{"compound": "β-Si3N4(0001) (NH2: 6.0/nm², NH: 6.0/nm²)", "system": "reaction N-H* + Ga(NMe2)3 → N-Ga(NMe2)2* + HNMe2 (first ligand exchange), A_cell = 1.50 nm²", "method": "HSE06-D3(BJ)//r2SCAN+rVV10 with a ωB97M-V cluster correction", "remark": "r2SCAN+rVV10 missed its lab check on barriers", "activation energy from the adsorbed state [eV]": 0.75, "energy of the activated complex with the isolated reactants taken as zero [eV]": -0.48, "reverse activation energy relative to the adsorbed products [eV]": 1.21, "overall barrier E_b (biggest climb from any state to a downstream state, up to and including desorption) [eV]": 1.20}
{"compound": "hydrogen-terminated germanium (111) with one Ge-H bond per top-layer atom", "system": "etch step (*Ge)GeF3 + HCl(g) → *GeH + GeClF3(g) (HCl breaking the last Ge-Ge back bond; once the site has reacted with 2 HF), A_cell = 1.25 nm²", "method": "RPBE//r2SCAN+rVV10", "remark": "r2SCAN+rVV10 missed its lab check on barriers", "activation energy from the adsorbed state [eV]": 1.43, "transition-state energy minus the sum of the isolated reactant energies [eV]": 1.44}
{"compound": "H-terminated Si(001)-(2×1) under +1.5% in-plane strain", "system": "reaction H* + H* → H2(g) (recombinative desorption; both atoms leave one Si atom) with both atoms from the first of two neighbouring top atoms that aren't dimerised (SiH-H and SiH-H), in-plane supercell area 2.44 nm²", "method": "rev-vdW-DF2//r2SCAN+rVV10", "remark": "r2SCAN+rVV10 missed its lab check on barriers", "activation barrier, largest rise from a minimum to a saddle [eV]": 1.86, "reverse barrier (largest rise from a minimum to a saddle) [eV]": 0.14}
{"compound": "hydroxylated α-Al2O3(0001), with 15.3 bridging OH per nm²", "system": "reaction O-H* + B(OEt)3 → O-B(OEt)2* + EtOH (first ligand exchange), A_cell = 1.37 nm²", "method": "RPBE//r2SCAN+rVV10", "remark": "r2SCAN+rVV10 missed its lab check on barriers", "activation energy from the adsorbed state [eV]": 0.99, "energy of the activated complex with the isolated reactants taken as zero [eV]": 1.40, "reverse activation energy relative to the adsorbed products [eV]": 0.90, "overall barrier E_b (biggest climb from any state to a downstream state, up to and including desorption) [eV]": 1.40}
{"compound": "SiO2(101) surface (α-cristobalite) bearing 4.9 OH/nm² as single silanols", "system": "reaction O-Fe(C5H5)* + NH3 → O-Fe(NH2)* + CpH (co-reactant's ligand exchange; following O-H* + FeCp2 → O-Fe(C5H5)* + CpH; the grafted Fe is bonded to one O and one OH of the surface), in-plane supercell area 1.63 nm²", "method": "HSE06-D3(BJ)//r2SCAN+rVV10", "remark": "r2SCAN+rVV10 missed its lab check on barriers; a lower path may exist", "activation energy from the adsorbed state [eV]": 1.56, "ΔE‡ measured from the infinitely separated reactants [eV]": 0.60, "reverse activation energy from the adsorbed products [eV]": 0.78, "max(E_j − E_i) over all states i and later states j of the reaction path, including the desorbed state [eV]": 1.60}
{"compound": "otherwise H-terminated diamond (111) surface", "system": "reaction H(g) + CH3* → CH4(g) (abstraction by a radical) at a surface C atom, H bonded to a neighbouring C, A = 0.88 nm² per cell", "method": "r2SCAN+rVV10", "remark": "this method missed its lab check on barriers", "activation energy from the adsorbed state [eV]": 0.98, "ΔE‡ measured from the infinitely separated reactants [eV]": 0.95, "reverse activation energy from the adsorbed products [eV]": 2.34}
{"compound": "fivefold site of ScF3(100)", "system": "ligand transfer F* + HI → I* + HF, which hands I to a top Sc atom (originally bonded to 5 F), 1.62 nm² slab cell", "method": "HSE06-D3(BJ)//r2SCAN+rVV10", "remark": "r2SCAN+rVV10 missed its lab check on barriers; a barrierless path may exist; a higher saddle may lie on the way; the saddle covers only a later part of the step; the saddle may be that of another motion", "energy barrier from the start of the reaction path [eV]": 0.67, "relative energy of the transition state, with the separated reactants as zero [eV]": -0.24}
{"compound": "SnO2 in non-crystalline form", "system": "reaction Sn-O + CH3OH → Sn-OCH3 + H-O of one molecule with one Sn-O bond, single site chosen for a low-energy product: bond length 2.09 Å, Sn under attack bound to 6 O, departing O bound to 3 Sn with angles of 106° and 124° to that bond", "method": "rev-vdW-DF2 on r2SCAN+rVV10 geometries", "remark": "barely checked against measurements; a learned potential made the glass; other bonds change too; probably about 0.2 eV too low, to judge by coupled cluster on molecules; the search is unsure in glasses with a metal; includes the molecule's move from another atom, where it may react more easily; a higher saddle may lie on the way", "reaction barrier measured from the molecule's most stable state beside the bond [eV]": 1.04}
{"compound": "(0001) surface of InN, hydrogen-terminated away from the reaction site", "system": "reaction N2H4(g) + CH3* → N2H3* + CH4(g) (exchange with a surface group; the molecule's H atom bonds to the surface group's C atom, and the rest of the molecule stays on the surface) at a surface In atom, H coverage of 3/4 monolayer, adjacent In-H group, surface supercell of 1.30 nm²", "method": "r2SCAN+rVV10", "remark": "not checked against measurements", "activation energy from the adsorbed state [eV]": 1.34, "ΔE‡ measured from the infinitely separated reactants [eV]": -0.34, "reverse activation energy from the adsorbed products [eV]": 0.42}
{"compound": "otherwise hydrogen-covered 4H-SiC(0001)", "system": "reaction H(g) + CH3* → CH2* + H2(g) (abstraction by a radical) at a surface Si atom, H bonded to a neighbouring Si, A = 0.98 nm² per cell", "method": "HSE06-D3(BJ)//r2SCAN+rVV10", "remark": "r2SCAN+rVV10 missed its lab check on barriers", "activation energy from the adsorbed state [eV]": 0.43, "ΔE‡ measured from the infinitely separated reactants [eV]": 0.40, "reverse activation energy from the adsorbed products [eV]": 0.47, "max(E_j − E_i) over all states i and later states j of the reaction path, including the desorbed state [eV]": 0.43}
{"compound": "clean (111)B surface of InAs with 2×2 reconstruction", "system": "reaction Al(CH3)3(g) → Al(CH3)2* + CH3* (dissociative adsorption) at two atoms of one trimer (bare As and bare As), in-plane supercell area 1.92 nm²", "method": "r2SCAN+rVV10", "remark": "this method missed its lab check on barriers", "activation energy from the adsorbed state [eV]": 1.32, "ΔE‡ measured from the infinitely separated reactants [eV]": 0.62, "max(E_j − E_i) over all states i and later states j of the reaction path [eV]": 1.32}
{"compound": "bare In0.5Ga0.5As(110)", "system": "etch step *AsH + HBr(g) → Br (on 1 In) + *AsH-H (HBr splitting its H-Br bond; once the site has reacted with 1 HBr), 1.46 nm² cell", "method": "rev-vdW-DF2//r2SCAN+rVV10", "remark": "not checked against measurements; a barrierless path may exist; a lower path may exist; the alloy is an ordered stand-in", "activation energy from the adsorbed state [eV]": 0.73, "transition-state energy minus the sum of the isolated reactant energies [eV]": 0.07, "ΔE‡_rev [eV]": 0.57}
{"compound": "hydroxylated monoclinic HfO2 (-111) with terminal and bridging OH densities of 2.3 and 2.3 nm⁻² respectively", "system": "reaction OH* + H2O2 → OOH* + H2O (surface group's replacement), A_cell = 1.31 nm²", "method": "rev-vdW-DF2//r2SCAN+rVV10", "remark": "not checked against measurements; the barrier may be largely the molecule's release from another site; the reference surface relaxed to a lower form; the surface rearranged as it relaxed", "activation energy from the adsorbed state [eV]": 0.28, "energy of the activated complex with the isolated reactants taken as zero [eV]": -1.15, "reverse activation energy relative to the adsorbed products [eV]": 0.06, "overall barrier E_b (biggest climb from any state to a downstream state, up to and including desorption) [eV]": 1.21}
{"compound": "hydroxylated MgO(111), with 13.1 bridging OH per nm²", "system": "reaction O-H* + O-Mg(EtCp)* → (O)2Mg* + EtCpH (later ligand exchange; following O-H* + Mg(EtCp)2 → O-Mg(EtCp)* + EtCpH; the grafted Mg is bonded to one O and two OH of the surface), A_cell = 0.91 nm²", "method": "r2SCAN+rVV10", "remark": "this method missed its lab check on barriers; no saddle was found", "E_a [eV]": 2.81}
{"compound": "bare InP film surface, (110) orientation", "system": "reaction H2S → SH* + H* (dissociative adsorption), in-plane supercell area 1.47 nm²", "method": "RPBE//r2SCAN+rVV10", "remark": "r2SCAN+rVV10 missed its lab check on barriers", "activation energy from the adsorbed state [eV]": 0.79, "ΔE‡ measured from the infinitely separated reactants [eV]": 0.46, "backward reaction barrier [eV]": 1.07}